Calculated properties

When the reaction 2 RuCp2(g) + 3 SiH4(g) → Ru2Si3(s) + 10 C2H2(g) + 6 H2(g) is calculated with ωB97M(2) with measured sublimation enthalpies and rev-vdW-DF2's formation energy of the solid (remark: the same calculation in ωB97M-V missed its lab check), the enthalpy change of the reaction at 298 K is 16.85 eV.

When the reaction MoI4(g) + 4/3 SiH3CH3(g) → Mo(s) + 4/3 SiI3CH3(g) + 2 H2(g) is calculated with ωB97M(2) with measured sublimation enthalpies (remark: the same calculation in ωB97M-V missed its lab check), the enthalpy change of the reaction at 298 K is -2.53 eV.

We ran ωB97M-V with measured sublimation enthalpies and rev-vdW-DF2's formation energy of the solid on the reaction TiCl4(g) + 5/2 SiH4(g) → TiSi2(s) + 1/2 SiCl2(g) + 7/2 H2(g) + 3 HCl(g) (remark: this method missed its lab check) and found that its enthalpy change of the reaction at 298 K is 1.59 eV.

We ran CCSD(T) with measured sublimation enthalpies on the reaction Rh(C2H4)2(acac)(g) + 3/4 chd(g) → Rh(s) + 5/4 C6H6(g) + 2 C2H4(g) + 2 CO(g) + 11/4 H2(g) (acac: acetylacetonate, chd: 1,3-cyclohexadiene) and found that its enthalpy change of the reaction at 298 K is 1.64 eV.

We ran ωB97M(2) with measured sublimation enthalpies and rev-vdW-DF2's formation energy of the solid on the reaction 4 [Al(N(CH3)2)3]2(g) + RuCl2(CO)3(g) → RuAl6(s) + 2 AlCl(g) + 12 HN(CH3)2(g) + 12 CH3NCH2(g) + 3 CO(g) (remark: the same calculation in ωB97M-V missed its lab check) and found that its enthalpy change of the reaction at 298 K is 28.85 eV.

When the reaction Ni(PF3)4(g) + 6 SiH2Cl2(g) → NiSi2(s) + 4 SiHCl3(g) + 4 PF3(g) + 4 H2(g) is calculated with ωB97M-V with measured sublimation enthalpies and rev-vdW-DF2's formation energy of the solid (remark: this method missed its lab check), the enthalpy change of the reaction at 298 K is -0.50 eV.

We ran ωB97M(2) with measured sublimation enthalpies and rev-vdW-DF2's formation energy of the solid on the reaction of PtCl2(CO)2(g) with 2 SiH4(g) to give PtSi(s), SiCl2(g), 2 CO(g) and 4 H2(g) (remark: the same calculation in ωB97M-V missed its lab check) and found that its enthalpy change of the reaction at 298 K is -1.13 eV.

We ran CCSD(T) with measured sublimation enthalpies on the reaction RuCp2(g) + 20 H2O(g) → Ru(s) + 10 CO2(g) + 25 H2(g) and found that its enthalpy change of the reaction at 298 K is 7.64 eV.

When the reaction Ti(C6H6)2(g) + 1/2 [AlCl3]2(g) + 3/2 H2(g) → TiAl(s) + 2 C6H6(g) + 3 HCl(g) is calculated with ωB97M-V with measured sublimation enthalpies and rev-vdW-DF2's formation energy of the solid (remark: this method missed its lab check), the enthalpy change of the reaction at 298 K is 2.18 eV.

We ran ωB97M-V with measured sublimation enthalpies and rev-vdW-DF2's formation energy of the solid on the reaction of Mo(C6H6)2(g) with 2 SiCl4(g) and 4 H2(g) to give MoSi2(s), 2 C6H6(g) and 8 HCl(g) (remark: this method missed its lab check) and found that its enthalpy change of the reaction at 298 K is 2.54 eV.

We ran ωB97M(2) with measured sublimation enthalpies and rev-vdW-DF2's formation energy of the solid on the reaction TiBr4(g) + 3/2 Si2H6(g) → TiSi(s) + 2 SiBr2(g) + 9/2 H2(g), per TiBr4 consumed (remark: the same calculation in ωB97M-V missed its lab check) and found that its enthalpy change of the reaction at 298 K is 2.25 eV.

When the reaction 3 MoO2Br2(g) + 5 Si2Cl6(g) + 15 H2(g) → Mo3Si(s) + 3 SiBr2(g) + 6 SiO(g) + 30 HCl(g) is calculated with CCSD(T) with measured sublimation enthalpies and rev-vdW-DF2's formation energy of the solid, the enthalpy change of the reaction at 298 K is 27.51 eV.

We ran ωB97M(2) with measured sublimation enthalpies and rev-vdW-DF2's formation energy of the solid on the reaction 3 RhCp(CO)2(g) + 8 SiH2I2(g) → Rh3Si4(s) + 3 CpH(g) + 4 SiI4(g) + 6 CO(g) + 13/2 H2(g) (remark: the same calculation in ωB97M-V missed its lab check) and found that its enthalpy change of the reaction at 298 K is -2.45 eV.

When the reaction Ir(cod)Cp(g) + 13 (CH3)2NNH2(g) → Ir(s) + 13 CH3NCH2(g) + 13 HCN(g) + 43/2 H2(g) (cod: 1,5-cyclooctadiene) is calculated with ωB97M-V with measured sublimation enthalpies (remark: this method missed its lab check), the enthalpy change of the reaction at 298 K is 17.85 eV.

We ran ωB97M-V with measured sublimation enthalpies and rev-vdW-DF2's formation energy of the solid on the reaction NbBr5(g) + 13/2 SiH3Cl(g) → NbSi2(s) + 5/4 SiBr4(g) + 13/4 SiH2Cl2(g) + 13/2 H2(g) (remark: this method missed its lab check) and found that its enthalpy change of the reaction at 298 K is -3.77 eV.

We ran ωB97M(2) with measured sublimation enthalpies and rev-vdW-DF2's formation energy of the solid on the reaction 7 Al(CH3CH(CH2)CH3)3(g) + TiF4(g) → Al3Ti(s) + 4 Al(CH3CH(CH2)CH3)2F(g) + 13 CH3C(CH2)CH3(g) + 13/2 H2(g) (remark: the same calculation in ωB97M-V missed its lab check) and found that its enthalpy change of the reaction at 298 K is 6.73 eV.

When the reaction CoH(PF3)4(g) + 1/2 Si2H6(g) → CoSi(s) + 4 PF3(g) + 2 H2(g) is calculated with ωB97M(2) with measured sublimation enthalpies and rev-vdW-DF2's formation energy of the solid (remark: the same calculation in ωB97M-V missed its lab check), the enthalpy change of the reaction at 298 K is 2.58 eV.

When the reaction RuCp2(g) + Al(CH3)3(g) + 1.265 H2(g) → RuAl(s) + 37/17 CpH(g) + 36/17 CH4(g) is calculated with CCSD(T) with measured sublimation enthalpies and rev-vdW-DF2's formation energy of the solid, the enthalpy change of the reaction at 298 K is -1.57 eV.

We ran ωB97M(2) with measured sublimation enthalpies and rev-vdW-DF2's formation energy of the solid on the reaction 3 NiCp(NO)(g) + AlCl3(g) + 21/2 H2(g) → Ni3Al(s) + 3 CpH(g) + 3 HCl(g) + 3 NH3(g) + 3 H2O(g) (remark: the same calculation in ωB97M-V missed its lab check) and found that its enthalpy change of the reaction at 298 K is -6.64 eV.

We ran CCSD(T) with measured sublimation enthalpies and rev-vdW-DF2's formation energy of the solid on the reaction IrCp(CO)2(g) + 2 Al(C2H5)3(g) → IrAl(s) + AlCp(g) + 3 C2H4(g) + 3 C2H6(g) + 2 CO(g) and found that its enthalpy change of the reaction at 298 K is 0.10 eV.

When the reaction Co(EtCp)2(g) → Co(s) + 5/3 cyclo[C(CHCH3)CHCHCHCH](g) + 7/6 C2H4(g) is calculated with ωB97M-V with measured sublimation enthalpies (remark: this method missed its lab check), the enthalpy change of the reaction at 298 K is 1.57 eV.

We ran ωB97M-V with measured sublimation enthalpies on the reaction Ta(CH3O)5(g) + 5 AlI3(g) → Ta(s) + 5 Al(CH3O)I2(g) + 5/2 I2(g) (remark: this method missed its lab check) and found that its enthalpy change of the reaction at 298 K is 4.26 eV.